aminated monoclinic HfO2(001), with 3.8 bridging NH2 and 3.8 bridging OH per nm², then modified (added HCl: 1.9 per nm²), recoil ejection of HfCl from the surface, HfCl with its shared ligands kicked outward normal to the surface, its Hf bonded to 6 surface O atoms and its Cl atoms making 1 bonds to surface Hf, Hf 3.18 Å under the uppermost atom, 1.06 nm², 0 K by PBEsol on r2SCAN geometries (remark: not checked against measurements) -> frozen-atom removal energy (to take neutral HfCl far away with every atom frozen) 22.78 eV
initially bare Al(110), then modified (added F: 1.1 per nm²), recoil ejection of AlF from the surface, kick along the outward normal to the group AlF as a whole, which has 7 Al-Al bonds to the surface and whose Al lies 1.68 Å below the highest atom, 0.90 nm² cell at 0 K by PBEsol on r2SCAN geometries (remark: the same calculation in r2SCAN missed its lab check on differences between elements' cohesive energies) -> frozen-atom removal energy (to take neutral AlF far away with every atom frozen) 2.33 eV
hydrogen-terminated silicon (110) surface (one H per topmost atom) after uptake of 1.6 HCl per square nanometer, recoil ejection of SiHCl2 from the surface, SiHCl2 with 1 Si-Si bond to the surface given a translational kick straight out along the normal, its Si starting 1.09 Å under the highest atom, in a 1.25 nm² cell at 0 K by PBEsol on r2SCAN geometries (remark: the same calculation in r2SCAN missed its lab check on differences between elements' cohesive energies) -> frozen-atom removal energy (to take neutral SiHCl2 far away with every atom frozen) 2.92 eV
(100) surface of molybdenum, initially bare, with 7.6 sulfur atoms added per square nanometer, recoil ejection of S from the surface, primary knock-on atom S in the topmost position, 5 S–Mo bonds to the slab, directed along the normal toward vacuum, 0.79 nm² cell, 0 K by r2SCAN+rVV10 on r2SCAN geometries (remark: the same calculation in r2SCAN missed its lab check on differences between elements' cohesive energies) -> frozen-atom removal energy (to take neutral S far away with every atom frozen) 5.76 eV
Si0.5Ge0.5(100)-(2×1), with one H on each dimer atom, then modified (added O: 19.6 per nm²), recoil ejection of OH from the surface, kick along the outward normal to the group OH as a whole, which has 1 O-Si bond to the surface and whose O lies 1.43 Å below the highest atom, 1.22 nm² cell at 0 K by RPBE on r2SCAN geometries (remark: not checked against measurements) -> frozen-atom removal energy (to take neutral OH far away with every atom frozen) 5.47 eV
amorphous SiO2 with 1.4 free OH per nm², recoil ejection of Si(OH) from the surface, kick along the outward normal to the group Si(OH) as a whole, which has 3 Si-O bonds to the surface and whose Si lies 1.05 Å below the highest atom, 1.45 nm² cell at 0 K by PBEsol on r2SCAN geometries (remark: not checked against measurements; a learned potential made the glass) -> frozen-atom removal energy (to take neutral Si(OH) far away with every atom frozen) 15.35 eV
β-Si3N4(0001) with surface densities of 6.0 nm⁻² NH2 and 6.0 nm⁻² NH, further modified by 1.3 nm⁻² of added HF, recoil ejection of NH3 from the surface, centre-of-mass kick of NH3 away from the surface along its normal, not covalently bonded, N lying 0.64 Å below the highest atom, 1.50 nm² cell, 0 K by PBEsol on r2SCAN geometries (remark: not checked against measurements) -> frozen-atom removal energy (to take neutral NH3 far away with every atom frozen) 0.44 eV